First-principles data

compound	symmetry	functional	remark	enthalpy of formation [eV per atom]
hexagonal lutetium trihydride	-	MACE-MPA-0 (machine-learned potential)	-	-0.69
Cd4BeTe5	Imm2	mBEEF	doubtful: it includes the strain energy of another functional's geometry	-0.51
ordered Sn0.5Ge0.25Si0.25O2	P2/m	DFT (PBEsol)	-	-1.91
ordered Ni2Sn0.5Ge0.5S4	F-43m	hybrid DFT (HSE06)	-	-0.22
ordered OsOBr0.5Cl1.5	C2	rev-vdW-DF2	-	-0.77
Pb8Sc5Zr3	Cm	optB86b-vdW	doubtful: it includes the strain energy of another functional's geometry	-0.26
InPdSr	Pnma	hybrid DFT (HSE06)	doubtful: it includes the strain energy of another functional's geometry	-0.76
BiAcKCsTe4	P2/m	DFT (r2SCAN)	-	-1.22
ZnSc2N	Cmcm	DFT (r2SCAN)	-	-1.25
ordered BaIn0.25Ga0.75Bi	P3m1	PET-MAD-S 1.6 (machine-learned potential)	-	-0.75
Rh5IrW2	Amm2	rVV10	doubtful: it includes the strain energy of another functional's geometry	-0.24
MgCs4P2	R-3m	hybrid DFT (HSE06)	-	-0.35